{"formula": "isolated slab of 6 cation layers cleaved from bulk rutile TiO2 (P42/mnm) along the (110) plane", "case": "bare 2×1 supercell of 38 Å² with 1 Y substituting for Ti and 1 interstitial H, dopants in cation layer 2 from the surface", "xc": "r2SCAN+rVV10", "remark": "not checked against measurements", "avg. effective CN of Y": 5.6, "average Y–ligand distance in the first coordination shell [Å]": 2.174, "average net Bader charge per Y atom [e]": 2.23, "distance between the closest pair of Y and H atoms [Å]": 2.53, "bond-vector change averaged over bonds far from the dopants [Å]": 0.01}